Computed values

silicon, substitutional zinc paired with interstitial chromium, charge 0, spin 2, about Cs symmetry, nucleus: Si with 4 Si at 2.33 to 2.41 Å and 1 Cr at 2.55 Å, 2.55 Å from the atom with the most spin by PBEsol on HSE06 geometries (remark: the isotropic part lacks core polarization) → Si-29 contact hyperfine constant 6.50 MHz, anisotropic ²⁹Si hyperfine constant b (A∥ = a + 2b) 0.94 MHz
4H-silicon carbide, iridium substitutional on silicon, 4H polytype, charge -2, spin 3/2, on the hexagonal site of Si, about C3v symmetry, nucleus: Si with 4 C at 1.83 to 1.90 Å, 3.09 Å from the atom with the most spin, mean of 3 alike by PBEsol on HSE06 geometries (remark: the isotropic part lacks core polarization) → Si-29 contact hyperfine constant -9.31 MHz, anisotropic ²⁹Si hyperfine constant b (A∥ = a + 2b) -0.36 MHz
beta-silicon nitride in P6<sub>3</sub>/m, No. 176, interstitial iridium, charge 0, spin 1/2, about C1 symmetry, nucleus: Si with 4 N at 1.74 to 1.82 Å and 1 Ir at 2.34 Å, 2.34 Å from the atom with the most spin by r2SCAN on HSE06 geometries (remark: the isotropic part lacks core polarization) → Si-29 contact hyperfine constant 10.6 MHz, anisotropic ²⁹Si hyperfine constant b (A∥ = a + 2b) -0.60 MHz